Calculated properties

transition-state theory on optB88-vdW//r2SCAN+rVV10 run on hydroxylated m-HfO2(-111) (2.3 terminal OH/nm², 2.3 bridging OH/nm²), reaction O-[C3H9Si]* + HfCl4 → O-HfCl3* + [C3H9Si]Cl at a full inhibitor layer of (dimethylamino)trimethylsilane (bound by SiMe3(NMe2) + H* → SiC3H9* + C2H7N; 3.1 per nm²), 1.31 nm² cell, gas at 10 Pa (remark: not checked against measurements; a higher saddle may lie on the way; with estimated vibrations) finished: Arrhenius activation energy E_a with the adsorbed state as initial state, T = 250 °C = 2.61 eV, base-10 logarithm of the unimolecular rate constant from the adsorbed state in s⁻¹ at 250 °C = -14.0, log10 of the reaction probability per impingement at T = 250 °C = -27.4